DFT results

Measurements on PbWO4 (I41/a) find a bulk modulus of 64 GPa (scheelite type, 298 K, K' fixed at 4). According to r²SCAN+rVV10, scheelite-type PbWO4 (space group I41/a) has a bulk elastic modulus of 81 GPa.